* BaPbO3 (No. 74): B1WC calculated widest gap in the density of states around EF 0.713 eV, calculated energy of the lowest unoccupied state relative to the highest occupied state 0.713 eV
* Zr3Ti4NiSi8 (No. 6), neutral Si vacancy (site 1 of 8), calculated in a cell of 32 atoms: r2SCAN avg. 1NN radial relaxation around the defect (+ outward, − inward) -0.010 Å, maximum host-atom displacement Δr_max 0.123 Å
* ZrCoGe (No. 129): mBEEF mean density of states in a window of roughly ±0.4 eV centred on EF 0.611 states/eV per atom
* TaNbMo2C2 (No. 156), neutral Mo vacancy (site 2 of 2), calculated in a cell of 24 atoms: PBEsol mean density of states in a window of roughly ±0.4 eV centred on EF 0.436 states/eV per atom